First-principles data

Crystal, Space group, System, Method, Result
HfZrGe2O8, I-4, -2% biaxial strain in the (001) plane, DFT-PBEsol, volume 10.1 Å³ per atom
ordered WS1.5Se0.5, "Cm, no. 8", -, PBE+D3(BJ), energy relative to the Pmn21 order 3.700 meV/atom